DFT results

r2SCAN+D3(BJ) predicts that a sheet of Ta2W2O11 (R-3m) (2 layers) has a cleavage energy Ecl of 0.59 J/m2.
LDA predicts that CaZnAl (C2/m) has an electronic DOS in a window of about ±0.4 eV centered on the Fermi energy of 0.487 states/eV per atom.
r2SCAN+D3(BJ) predicts that the point defect Bi_Hf (site 1 of 2) in Hf2ZrTaS8 (P2/m, monoclinic) (1 out of 4) has an electronic DOS in a window of about ±0.4 eV centered on the Fermi energy of 0.320 states/eV per atom.
BEEF-vdW predicts that the SrGaAlSe4(101) surface (P4/nbm, tetragonal) (t_film = 4.8 Å) has an electron affinity of 3.62 eV.